Calculated properties

Formula, Symmetry, Case, Functional, Remark, Result, experiment
monoclinic Na4Lu3FeO8, C2/m, -, r²SCAN+U, -, largest atomic magnetic moment 4.01 μB; magnetisation μ_0M 0.00 T; FM stabilisation energy against the most favourable competing order -3 meV per magnetic atom, -
rhombohedral PbZn2SnO6, R3, -, r²SCAN+rVV10, -, volumetric mass density 7.86 g/cm^3; energy relative to the most stable decomposition products 42 meV atom⁻¹; cohesive energy 4.22 eV atom⁻¹, -
hexagonal SrMg2Pt3, P6/mmm, -, DFT-r2SCAN, -, volumetric mass density 10.29 g/cm^3; energy relative to the most stable decomposition products 77 meV atom⁻¹; cohesive energy 4.54 eV atom⁻¹; DOS at the Fermi level 0.41 per eV per atom, -
cubic BiRhSe, P213, -, DFT-HSE06, -, calculated smallest direct gap 1.02 eV, -
trigonal Na2PdH6, P-3m1, -, DFT-r2SCAN, -, volumetric mass density 2.51 g/cm^3; energy relative to the most stable decomposition products 56 meV atom⁻¹; cohesive energy 2.44 eV atom⁻¹, -
orthorhombic Cs3Ag2O4, Cmcm, compare: mixture, RPBE against the same mixture, -, RPBE reaction energy for formation from the competing phases 77 meV atom⁻¹, -
hexagonal TiFe6Ga6, P6/mmm, -, DFT-r2SCAN, -, magnetic moment per atom 1.03 μ_B/atom, -
orthorhombic KBaAsO4, Pnma, -, G₀W₀@r²SCAN, -, minimum over k of E_c(k) − E_v(k) in r2SCAN-based G0W0 7.22 eV; r2SCAN-based G0W0 direct–fundamental gap difference 0.00 eV, -
monoclinic Te2Cl, C2/m, -, HSEsol, -, cell volume per atom 32.0 A^3/atom, -
orthorhombic Mn3SeS2, Immm, -, DFT-HSE06, -, cell volume per atom 18.5 A^3/atom, -
tetragonal CePt4Al4, P4/nmm, temperature: 1600, "PET-OMat, by classical dynamics at 300 K", -, coefficient of linear thermal expansion (CLTE) at 300 K from MD simulations using a universal machine-learning potential 14.2 ppm/K, -
tetragonal LaSb, P4/mmm, -, r²SCAN+rVV10, -, volumetric mass density 7.22 g/cm^3; energy relative to the most stable decomposition products 285 meV atom⁻¹; cohesive energy 4.75 eV atom⁻¹; DOS at the Fermi level 0.34 per eV per atom, LaSb (Fm-3m): cohesive energy 913 kJ/mol (heats of formation)
V3Fe, Pm-3n, -, DFT-r2SCAN, -, calculated energy band gap 0.00 eV, -
tetragonal Cs4KCo2F12, P4/mmm, -, r²SCAN+U, the magnetic order is undecided, magnetic moment per atom 0.26 μ_B/atom, -
orthorhombic SrSbF5, Pbcm, -, DFT-r2SCAN, -, volumetric mass density 4.67 g/cm^3; energy relative to the most stable decomposition products -32 meV atom⁻¹; cohesive energy 4.52 eV atom⁻¹, -
Mn2V3O8, P63mc, -, r²SCAN+U, -, cell volume per atom 11.0 A^3/atom, -
tetragonal Cs2Ag2F9, P422, -, DFT-r2SCAN, -, formation enthalpy -1.73 eV atom⁻¹, -
tetragonal U2RuSb4, P-4m2, -, r²SCAN+rVV10, -, formation enthalpy -0.44 eV atom⁻¹, -
monoclinic KAg2BS3, P2/c, "gap: HSE06, wavelength: 589, thickness: 500", "r²SCAN+rVV10 with independent particles and HSE06's gap, at long wavelengths", -, static refractive index in the independent-particle approximation 2.31; Δn(ω→0) in the IPA 0.150, -
trigonal CaBeSbH, P3m1, -, DFT-PBE, -, formation enthalpy -0.56 eV atom⁻¹, -
cubic Mg3NF3, Pm-3m, -, DFT-PBE, -, formation enthalpy -2.53 eV atom⁻¹, -
monoclinic SrCaAt4, P2/m, -, r²SCAN+rVV10, -, calculated smallest direct gap 3.36 eV, -
triclinic Al3B2P5O20, P1, -, DFT-r2SCAN, -, volumetric mass density 2.47 g/cm^3; energy relative to the most stable decomposition products 17 meV atom⁻¹; cohesive energy 5.92 eV atom⁻¹, -
hexagonal BaPb2Cl6, P-62m, -, r²SCAN+rVV10, -, cell volume per atom 26.5 A^3/atom, -